gaseous MoF5(NiPr2)⁺, doublet, cation of: (diisopropylamido)pentafluoromolybdenum; ωB97X-D3(BJ) (remark: the ion is at best metastable); Hirshfeld charge on Mo: 1.18 e; Hirshfeld q$_{min}$(F): -0.13 e; most positive Hirshfeld charge on a single F atom: -0.12 e; Hirshfeld fragment charge, NiPr₂: 0.48 e; net Hirshfeld spin population at the Mo site: 0.03; min. Hirshfeld spin on one F atom: -0.01
gaseous MoCl5(NiPr2)⁺, doublet, rearranged, cation of: pentachloro(diisopropylamido)molybdenum; ωB97X-D3(BJ) (remark: the ion is at best metastable); Hirshfeld charge on Mo: 0.67 e; Hirshfeld q$_{min}$(Cl): -0.12 e; most positive Hirshfeld charge on a single Cl atom: 0.21 e; net Hirshfeld spin population at the Mo site: 0.76; min. Hirshfeld spin on one Cl atom: -0.01; highest Cl Hirshfeld spin population: 0.10